Simulation summary

Q: What does transition-state theory on r²SCAN+rVV10 give for the reaction O-CrO2Cl* + H2O → O-CrO2(OH)* + HCl (co-reactant's ligand exchange; following O-H* + CrO2Cl2 → O-CrO2Cl* + HCl; the grafted Cr is bonded to one O of the surface) on OH-terminated α-cristobalite SiO₂(101), 4.9 single SiOH/nm² (A = 1.63 nm² per surface cell) (remark: this method missed its lab check on barriers; the products lie above the transition state)?
A: The log10 of the rate constant of crossing the barrier in s⁻¹ (from the adsorbed state, 300 °C) is 6.3 and the log10 of the rate constant of crossing the barrier in s⁻¹ (from the adsorbed state, 400 °C) is 7.4.